With r²SCAN+rVV10, we obtain for melt-quenched amorphous 38.2Ta2O5·27.9BaO·25TiO2·8.8Nb2O5 (remark: a learned potential made the glass; this method failed its lab check; its conductivities tend to be low) an AF thermal conductivity at 100 K of 0.331 W m-1 K-1, an AF thermal conductivity at 150 K of 0.441 W m-1 K-1, an AF thermal conductivity at 200 K of 0.522 W m-1 K-1, an AF thermal conductivity at 250 K of 0.582 W m-1 K-1, an AF thermal conductivity at 400 K of 0.683 W m-1 K-1 and an AF thermal conductivity at 500 K of 0.716 W m-1 K-1. With r²SCAN+rVV10, we obtain for amorphous Ge41As20Te39 (remark: a learned potential made the glass; this method failed its lab check; its conductivities tend to be low) an AF thermal conductivity at 100 K of 0.150 W m-1 K-1, an AF thermal conductivity at 150 K of 0.158 W m-1 K-1, an AF thermal conductivity at 200 K of 0.161 W m-1 K-1, an AF thermal conductivity at 250 K of 0.163 W m-1 K-1, an AF thermal conductivity at 400 K of 0.165 W m-1 K-1 and an AF thermal conductivity at 500 K of 0.165 W m-1 K-1. Calculations on melt-quenched amorphous 55.4ZrO2·31.6HfO2·13Ta2O5 with r²SCAN+rVV10 (remark: a learned potential made the glass; this method failed its lab check; its conductivities tend to be low) yield an AF thermal conductivity at 100 K of 0.406 W m-1 K-1, an AF thermal conductivity at 150 K of 0.578 W m-1 K-1, an AF thermal conductivity at 200 K of 0.707 W m-1 K-1, an AF thermal conductivity at 250 K of 0.801 W m-1 K-1, an AF thermal conductivity at 400 K of 0.954 W m-1 K-1 and an AF thermal conductivity at 500 K of 1.00 W m-1 K-1. With r²SCAN+rVV10, we obtain for melt-quenched amorphous Al0.65Si0.35O1.117N0.372 (remark: a learned potential made the glass; this method failed its lab check; its conductivities tend to be low) an AF thermal conductivity at 100 K of 0.516 W m-1 K-1, an AF thermal conductivity at 150 K of 0.808 W m-1 K-1, an AF thermal conductivity at 200 K of 1.03 W m-1 K-1, an AF thermal conductivity at 250 K of 1.19 W m-1 K-1, an AF thermal conductivity at 400 K of 1.47 W m-1 K-1 and an AF thermal conductivity at 500 K of 1.57 W m-1 K-1. Calculations on melt-quenched amorphous 50HfO2·28MgO·22ZrO2 with r²SCAN+rVV10 (remark: a learned potential made the glass; this method failed its lab check; its conductivities tend to be low) yield an AF thermal conductivity at 600 K of 1.04 W m-1 K-1. With r²SCAN+rVV10, we obtain for melt-quenched amorphous (TiO2)0.65(ZrO2)0.35 (remark: a learned potential made the glass; this method failed its lab check; its conductivities tend to be low) an AF thermal conductivity at 600 K of 1.35 W m-1 K-1. Calculations on amorphous Ge35Ga7Se58 with r²SCAN+rVV10 (remark: a learned potential made the glass; this method failed its lab check; its conductivities tend to be low) yield an AF thermal conductivity at 600 K of 0.188 W m-1 K-1. With r²SCAN+rVV10, we obtain for amorphous Zr56Ti23Al21 oxide (remark: a learned potential made the glass; this method failed its lab check; its conductivities tend to be low) an AF thermal conductivity at 100 K of 0.490 W m-1 K-1, an AF thermal conductivity at 150 K of 0.716 W m-1 K-1, an AF thermal conductivity at 200 K of 0.881 W m-1 K-1, an AF thermal conductivity at 250 K of 1.00 W m-1 K-1, an AF thermal conductivity at 400 K of 1.19 W m-1 K-1 and an AF thermal conductivity at 500 K of 1.25 W m-1 K-1. With r²SCAN+rVV10, we obtain for melt-quenched amorphous Hf0.9Al0.05La0.05O0.78N0.78 (remark: a learned potential made the glass; this method failed its lab check; its conductivities tend to be low) an AF thermal conductivity at 100 K of 0.405 W m-1 K-1, an AF thermal conductivity at 150 K of 0.545 W m-1 K-1, an AF thermal conductivity at 200 K of 0.656 W m-1 K-1, an AF thermal conductivity at 250 K of 0.740 W m-1 K-1, an AF thermal conductivity at 400 K of 0.879 W m-1 K-1 and an AF thermal conductivity at 500 K of 0.923 W m-1 K-1. Calculations on amorphous Si63B22Zn15 oxide with r²SCAN+rVV10 (remark: a learned potential made the glass; this method failed its lab check; its conductivities tend to be low) yield an AF thermal conductivity at 100 K of 0.389 W m-1 K-1, an AF thermal conductivity at 150 K of 0.527 W m-1 K-1, an AF thermal conductivity at 200 K of 0.624 W m-1 K-1, an AF thermal conductivity at 250 K of 0.695 W m-1 K-1, an AF thermal conductivity at 400 K of 0.825 W m-1 K-1 and an AF thermal conductivity at 500 K of 0.874 W m-1 K-1. Calculations on melt-quenched amorphous Ge33Si34Se33 with r²SCAN+rVV10 (remark: a learned potential made the glass; this method failed its lab check; its conductivities tend to be low) yield an AF thermal conductivity at 600 K of 0.247 W m-1 K-1. With r²SCAN+rVV10, we obtain for amorphous Sb13Te37S27Se23 (remark: a learned potential made the glass; this method failed its lab check; its conductivities tend to be low) an AF thermal conductivity at 600 K of 0.145 W m-1 K-1. With r²SCAN+rVV10, we obtain for melt-quenched amorphous B24C61N15 (3.048 g/cc) (remark: a learned potential made the glass; the glass is under strong stress; this method failed its lab check; its conductivities tend to be low) an AF thermal conductivity at 600 K of 3.23 W m-1 K-1. Calculations on amorphous Si92H8 at 2.414 g/cm³ with r²SCAN+rVV10 (remark: a learned potential made the glass; this method failed its lab check; its conductivities tend to be low) yield an AF thermal conductivity at 600 K of 0.800 W m-1 K-1. Calculations on melt-quenched amorphous 66.3HfO2·28.4ZrO2·5.3Y2O3 with r²SCAN+rVV10 (remark: a learned potential made the glass; this method failed its lab check; its conductivities tend to be low) yield an AF thermal conductivity at 100 K of 0.440 W m-1 K-1, an AF thermal conductivity at 150 K of 0.611 W m-1 K-1, an AF thermal conductivity at 200 K of 0.738 W m-1 K-1, an AF thermal conductivity at 250 K of 0.828 W m-1 K-1, an AF thermal conductivity at 400 K of 0.971 W m-1 K-1 and an AF thermal conductivity at 500 K of 1.01 W m-1 K-1. Calculations on amorphous Hf51La29Sc20 oxynitride with 50% N with r²SCAN+rVV10 (remark: a learned potential made the glass; this method failed its lab check; its conductivities tend to be low) yield an AF thermal conductivity at 100 K of 0.386 W m-1 K-1, an AF thermal conductivity at 150 K of 0.520 W m-1 K-1, an AF thermal conductivity at 200 K of 0.620 W m-1 K-1, an AF thermal conductivity at 250 K of 0.691 W m-1 K-1, an AF thermal conductivity at 400 K of 0.803 W m-1 K-1 and an AF thermal conductivity at 500 K of 0.837 W m-1 K-1.